First-principles data

| compound | case | functional | result |
|---|---|---|---|
| gaseous Re(OMe) | name: methoxorhenium | ωB97X-D3(BJ) | Hirshfeld charge on the Re atom 0.14 e; Hirshfeld charge on the methoxo ligand -0.14 e; Hirshfeld spin population on the Re atom 3.80; Hirshfeld spin population on the methoxo ligand 0.20 |
| gaseous Re(NMe2)⁻ | sextet, anion of: (dimethylamido)rhenium | ωB97X-D3(BJ) | Hirshfeld charge on the Re atom -0.55 e; Hirshfeld charge on the dimethylamido ligand -0.45 e; Hirshfeld spin population on the Re atom 4.78; Hirshfeld spin population on the dimethylamido ligand 0.22 |
| gaseous ReO(NMe2)⁺ | quartet, cation of: (dimethylamido)oxorhenium | ωB97X-D3(BJ) | Hirshfeld charge on the Re atom 0.84 e; Hirshfeld charge on the O atom -0.20 e; Hirshfeld charge on the dimethylamido ligand 0.36 e; Hirshfeld spin population on the Re atom 2.71; Hirshfeld spin population on the O atom 0.16; Hirshfeld spin population on the dimethylamido ligand 0.13 |
| gaseous ReO3(OMe)⁻ | doublet, anion of: methoxotrioxorhenium | ωB97X-D3(BJ) | Hirshfeld charge on the Re atom 0.64 e; least positive Hirshfeld charge on one lone O on the central Re -0.45 e; most positive Hirshfeld charge on one lone O on the central Re -0.44 e; Hirshfeld charge on the methoxo ligand -0.30 e; Hirshfeld spin population on the Re atom 0.64; lowest Hirshfeld spin population on one lone O on the central Re 0.01 |
| gaseous ReO2F3⁻ | doublet, anion of: trifluorodioxorhenium | ωB97X-D3(BJ) | Hirshfeld charge on the Re atom 0.69 e; Hirshfeld charge on each O atom -0.38 e; least positive Hirshfeld charge on one F atom -0.32 e; most positive Hirshfeld charge on one F atom -0.29 e; Hirshfeld spin population on the Re atom 0.71; Hirshfeld spin population on each O atom 0.07 |
| gaseous ReH | name: rhenium monohydride | ωB97X-D3(BJ) | Hirshfeld charge on the Re atom 0.07 e; Hirshfeld charge on the H atom -0.07 e; Hirshfeld spin population on the Re atom 3.98; Hirshfeld spin population on the H atom 0.02 |
| gaseous ReI⁺ | sextet, cation of: rhenium monoiodide | ωB97X-D3(BJ) | Hirshfeld charge on the Re atom 0.81 e; Hirshfeld charge on the I atom 0.20 e; Hirshfeld spin population on the Re atom 4.68; Hirshfeld spin population on the I atom 0.32 |